Computed values

Crystal; Symmetry; System; Method; Result
germanium selenide; -; nanosheet, at the lattice parameters of GeS; revPBE; electron affinity 3.53 eV
CsRbAg2F6; I422; -; r²SCAN; "lattice constant a 6.250 Å; lattice constant c 8.703 Å; density 5.355 g/cm³; mean distance to the nearest neighbour 2.320 Å"